hybrid DFT (HSE06) gives a complex of a fluorine interstitial defect and a carbon interstitial defect in diamond cubic silicon (space group Fd-3m) (charge 0, spin 1/2, about Cs symmetry, nucleus: Si with 1 C at 1.85 Å and 3 Si at 2.34 to 2.46 Å, 1.85 Å from the atom with the most spin) (remark: sensitive to the k-mesh; the isotropic part lacks core polarization) a principal ²⁹Si hyperfine value (smallest in size) of 31.5 MHz, a principal ²⁹Si hyperfine value (middle in size) of 33.2 MHz and a principal ²⁹Si hyperfine value (largest in size) of 33.2 MHz.

hybrid DFT (HSE06) gives a complex of a silicon vacancy defect and nitrogen at the carbon position in 4H-silicon carbide (4H polytype, charge 0, spin 3/2, on the hexagonal site of C and the quasi-cubic site of Si, about Cs symmetry, nucleus: Si with 4 C at 1.84 to 1.89 Å, 1.84 Å from the atom with the most spin, mean of 2 alike) (remark: a state with opposed spins is lower; not HSE06's ground state; the isotropic part lacks core polarization) a principal ²⁹Si hyperfine value (smallest in size) of 11.4 MHz, a principal ²⁹Si hyperfine value (middle in size) of 11.5 MHz and a principal ²⁹Si hyperfine value (largest in size) of 11.8 MHz.

hybrid DFT (HSE06) gives a complex of a hydrogen interstitial defect and titanium at the silicon position in beta-silicon nitride (charge 0, spin 1/2, about Cs symmetry, nucleus: Si with 4 N at 1.67 to 1.78 Å, 2.81 Å from the atom with the most spin) (remark: the isotropic part lacks core polarization) a principal ²⁹Si hyperfine value (smallest in size) of -35.3 MHz, a principal ²⁹Si hyperfine value (middle in size) of -36.1 MHz and a principal ²⁹Si hyperfine value (largest in size) of -39.1 MHz.

hybrid DFT (HSE06) gives a complex of an oxygen vacancy defect and tin at the silicon position in quartz (silicon dioxide) (space group P3₂21) (charge +1, spin 1/2, about C1 symmetry, nucleus: Si with 4 O at 1.58 to 1.81 Å, part of the defect, 4.13 Å from the atom with the most spin) (remark: this charge is never the stable one; the isotropic part lacks core polarization) a principal ²⁹Si hyperfine value (smallest in size) of -0.16 MHz, a principal ²⁹Si hyperfine value (middle in size) of 0.77 MHz and a principal ²⁹Si hyperfine value (largest in size) of 0.78 MHz.